DFT results

compound  symmetry  system  functional  remark  E_surf [J/m^2]
orthorhombic lead cadmium sulfide Pb2CdS3  Cmcm  (0 0 1) surface, 11.7 Å slab  r2SCAN+SOC  doubtful: it includes the strain energy of another functional's geometry  0.1
trigonal cesium thallium zinc antimonide CsTlZn2Sb2  P-3m1  (11-20) surface, 11.3 Å slab  r²SCAN  -  0.4
PtCu6  R-3m  (10-11) surface, 10.4 Å film  MS-PBEl  doubtful: it includes the strain energy of another functional's geometry  1.6
tetragonal iron aluminum germanide FeAlGe  P4/nmm  (0 0 1) surface, 5.5 Å slab  GGA-PBEsol  -  1.5
orthorhombic zirconium chromium nitride Zr2CrN3  Immm  (0 1 0) surface, 9.0 Å slab  GGA-PBEsol  -  1.3
tetragonal MoFeRhNi intermetallic  I-4m2  (1 0 0) surface, 3.6 Å slab  PET-OMat-S (machine-learned potential)  -  2.5
monoclinic potassium mercury selenide KHgSe  C2/m  (0 0 1) surface, 14.5 Å slab  r²SCAN  -  0.2
CoNiSi  Pnma  (001) surface, 14.0 Å film  GGA-PBEsol  -  2.5
tetragonal ZrPd4Zn5 intermetallic  P4/mmm  (1 1 0) surface, 6.5 Å slab  MACE-MPA-0 (machine-learned potential)  -  1.2
rhombohedral magnesium rhodium germanide Mg2Rh3Ge2  R-3m  (10-11) surface, 3.6 Å slab  r2SCAN+SOC  doubtful: it includes the strain energy of another functional's geometry  1.6
ScNiSn  Pnma  (100) surface, 6.6 Å film  r²SCAN  -  1.6
tetragonal Rh3Sn intermetallic  I4/mmm  (1 0 0) surface, 4.0 Å slab  WC  doubtful: it includes the strain energy of another functional's geometry  2.1
C54 RuAl2  -  (0 0 1) surface, 6.6 Å slab  PET-OMat-S+D3(BJ) (machine-learned potential)  -  2.2
tetragonal hafnium antimonide HfSb2  I4/mcm  (1 0 1) surface, 6.8 Å slab  r2SCAN+SOC  doubtful: it includes the strain energy of another functional's geometry  0.8
monoclinic ordered Zr0.5Ti0.5O2  C2/m  (0 0 1) surface, 14.4 Å slab  r²SCAN  -  1.4
rhombohedral HfTa2Nb2 intermetallic  R-3m  (10-11) surface, 11.7 Å slab  WC  -  2.7
orthorhombic cobalt nickel telluride CoNi2Te2  Ibam  (0 1 0) surface, 10.4 Å slab  r2SCAN+rVV10  doubtful: it includes the strain energy of another functional's geometry  0.6
orthorhombic cadmium mercury zinc selenide CdHg3ZnSe5  Imm2  (1 0 0) surface, 8.5 Å slab  r2SCAN+D4  doubtful: it includes the strain energy of another functional's geometry  0.3
NpPd2Si2  I4/mmm  (100) surface, 4.0 Å film  MS-B86bl  not the ground state; doubtful: it includes the strain energy of another functional's geometry  1.6
trigonal hafnium titanium bismuth phosphide HfTi3Bi2P2  P3m1  (11-20) surface, 9.2 Å slab  r²SCAN  -  1.5
hexagonal P1 Pd6 Sb2  P-62m  (10-10) surface, 12.0 Å slab  SCAN+rVV10  doubtful: it includes the strain energy of another functional's geometry  1.0
tetragonal strontium iron boride SrFeB  P4/nmm  (1 0 0) surface, 5.5 Å slab  HSE  doubtful: it includes the strain energy of another functional's geometry  1.2
MgCuZn2Se4  I-42m  (100) surface, 8.4 Å film  GGA-PBEsol  -  0.8
YScCSe  R3m  (11-20) surface, 8.9 Å film  HISS  doubtful: it includes the strain energy of another functional's geometry  1.4
hexagonal CaMg6Zn6 intermetallic  P6/mmm  (10-11) surface, 8.4 Å slab  optB88-vdW  doubtful: it includes the strain energy of another functional's geometry  1.1
cubic MgYHgTl intermetallic  F-43m  (1 1 0) surface, 7.6 Å slab  HSE  doubtful: it includes the strain energy of another functional's geometry  0.8
tetragonal WPd5Cu4 intermetallic  P4/mmm  (1 0 1) surface, 11.0 Å slab  GGA-PBEsol  -  2.1
LaTi2Ga4  I4/mmm  (100) surface, 13.7 Å film  GGA-PBEsol  -  1.5
hexagonal C2 Ge1 Nb4 Si1  P-6m2  (11-20) surface, 4.8 Å slab  PET-OMAD-S (machine-learned potential)  -  2.5
MnP-type ZrTe  -  (1 1 0) surface, 10.0 Å slab  WC  doubtful: it includes the strain energy of another functional's geometry  1.3
monoclinic Y8IrZn2 intermetallic  C2/m  (1 1 0) surface, 9.6 Å slab  vdW-DF  doubtful: it includes the strain energy of another functional's geometry  1.1
cubic YAgCuIn intermetallic  F-43m  (1 1 0) surface, 4.8 Å slab  DFT-LDA  doubtful: it includes the strain energy of another functional's geometry  1.3